Task: estimate the r²SCAN+U result for LuBi2O4Cl (P4/mmm, no. 123).
Answer: energy of formation -2.28 eV/atom

Q: What does r²SCAN+rVV10 give for the (100) face of Ba2O(N3)F (C2/c, no. 15) (remark: about 1.1 eV less on a face of like energy)?
A: The semilocal ionisation energy is 5.58 eV and the semilocal electron affinity is 1.59 eV.

Q: What does r²SCAN+rVV10 give for interstitial Ag in Hg2In8SnSe3S13 (Cm)?
A: The volume that one added Ag atom takes up is 22.6 Å³ and the change of the cell's net moment with one Ag atom added is 0.00 μB.

Task: estimate the HSE06+D3 result for YInSe2 (R-3m, no. 166).
Answer: net moment 0.00 μB/atom

Task: estimate the r²SCAN+rVV10 result for Ba7W5O21 (P-3m1, no. 164).
Answer: largest atomic moment 0.48 μB, magnetisation 0.00 T, size of the spin polarisation at Fermi level 0.00 % and lead of parallel spins over the best other order -12 meV per magnetic atom

Task: estimate the r²SCAN+rVV10 result for KGa3Cl8 (P2/c, no. 13).
Answer: net moment 0.00 μB/atom

Q: What does a learned potential, on slabs that it relaxed and DFT didn't give for LaGaSb2 (Cmcm)?
A: The mean surface energy of the equilibrium shape, from slabs that a learned potential relaxed and DFT didn't is 0.84 J/m², the share of the equilibrium shape on its main form of face, from slabs that a learned potential relaxed and DFT didn't is 52 %, the flatness of the equilibrium shape, from slabs that a learned potential relaxed and DFT didn't is 1.07, the elongation of the equilibrium shape, from slabs that a learned potential relaxed and DFT didn't is 1.16 and the sphericity of the equilibrium shape, from slabs that a learned potential relaxed and DFT didn't is 0.93.

Q: What does r2SCAN give for Cu24Al7Sb (Amm2, no. 38)?
A: The bulk modulus is 145 GPa.

Q: What does r2SCAN give for Co5GaSb2 (P63mc, no. 186)?
A: The shear modulus is 55 GPa and the Young's modulus is 145 GPa.

Task: estimate the r2SCAN result for the (201) face of FeAl2B2 (P4/mbm, no. 127).
Answer: adsorption energy of whole H2O in r2SCAN -0.44 eV

Q: What does r2SCAN give for the (11-1) surface of Pd16B3 (C2/c)?
A: The surface energy is 1.71 J/m2.

Task: estimate the HSE06 result for TbEr3Br6 (P2/m, no. 10) (remark: 4f levels left out).
Answer: computed least direct gap 1.30 eV

Task: estimate the HSE06 result for Ti3O3N2 (Cmc21).
Answer: net moment 0.00 μB/atom

Q: What does r²SCAN+rVV10 give for CaMgBiI (P-3m1)?
A: The volume is 34.1 Å³/atom.

Task: estimate the r2SCAN result for KNa11Rh6F36 (P321, no. 150) (remark: the magnetic order is undecided).
Answer: largest atomic moment 0.58 μB, magnetisation 0.00 T and lead of parallel spins over the best other order -1 meV per magnetic atom

Task: estimate the r²SCAN, with faces that a learned potential relaxed and DFT didn't result for CoPdN (P4/mmm, no. 123) (face: (0 0 1)).
Answer: formation energy of a 5 nm particle, from slabs that a learned potential relaxed and DFT didn't 0.361 eV per atom